According to r2SCAN, Na2SnOTe (Immm) (gap: own, wavelength: 589, thickness: 500) has a calculated absorption onset relative to the band gap of 0.44 eV, a calculated Kane energy at the minimum direct band gap of 0.00 eV, a refractive index at 589 nm of 3.12 and a birefringence at a wavelength of 589 nm of 1.310.

At the r2SCAN level, K2Na2BeP2 (R-3m) (gap: own, wavelength: 589, thickness: 500) shows a calculated absorption onset relative to the band gap of 0.71 eV and a calculated Kane energy at the minimum direct band gap of 0.00 eV.

According to r2SCAN, RbSbS2 (C2/c) (gap: own, wavelength: 589, thickness: 500) has a calculated absorption onset relative to the band gap of 0.22 eV, a calculated Kane energy at the minimum direct band gap of 0.00 eV, a spread in the absorption edge across light polarizations of 0.48 eV, an absorption coefficient at 589 nm of 0.29 per μm, a photovoltaic efficiency limit for an absorber thickness of 500 nm of 16.4 % and a refractive index at 589 nm of 2.68.

At the an independent-particle absorption spectrum (r2SCAN+rVV10, shifted to G0W0's gap) level, ordered KSn0.5Ge0.5H3 (Pm) (gap: G0W0, wavelength: 1550, thickness: 500) shows a calculated absorption onset relative to the band gap of 0.16 eV, a spread in the absorption edge across light polarizations of 0.14 eV, an absorption coefficient at 1550 nm of 0.00 per μm, a photovoltaic efficiency limit for an absorber thickness of 500 nm of 0.0 %, a refractive index at 1550 nm of 1.94 and a birefringence at a wavelength of 1550 nm of 0.070.

According to r2SCAN, Sr3WN4 (P-42_1c) (gap: own, wavelength: 589, thickness: 500) has a calculated absorption onset relative to the band gap of 0.22 eV, a calculated Kane energy at the minimum direct band gap of 0.26 eV, a refractive index at 589 nm of 2.59 and a birefringence at a wavelength of 589 nm of 0.072.

According to an independent-particle absorption spectrum (r2SCAN+rVV10, shifted to HSE06's gap), Rb2ZrTe2Se (Cmc2_1) (gap: HSE06, wavelength: 589, thickness: 500) has a calculated absorption onset relative to the band gap of 0.04 eV, a spread in the absorption edge across light polarizations of 1.08 eV, an absorption coefficient at 589 nm of 13.46 per μm, a photovoltaic efficiency limit for an absorber thickness of 500 nm of 25.2 %, a refractive index at 589 nm of 2.20 and a birefringence at a wavelength of 589 nm of 0.208.

According to an independent-particle absorption spectrum (r2SCAN, shifted to HSE06's gap), SrSeBr (P2_1/c) (gap: HSE06, wavelength: 589, thickness: 500) has a calculated absorption onset relative to the band gap of 0.44 eV, a spread in the absorption edge across light polarizations of 0.89 eV, an absorption coefficient at 589 nm of 0.00 per μm, a photovoltaic efficiency limit for an absorber thickness of 500 nm of 6.7 %, a refractive index at 589 nm of 2.57 and a birefringence at a wavelength of 589 nm of 0.891.

According to r2SCAN, Ca2BN2Cl (R-3m) (gap: own, wavelength: 589, thickness: 500) has a calculated absorption onset relative to the band gap of 1.04 eV, a calculated Kane energy at the minimum direct band gap of 0.00 eV, a spread in the absorption edge across light polarizations of 0.29 eV, an absorption coefficient at 589 nm of 0.00 per μm, a photovoltaic efficiency limit for an absorber thickness of 500 nm of 0.0 % and a refractive index at 589 nm of 1.95.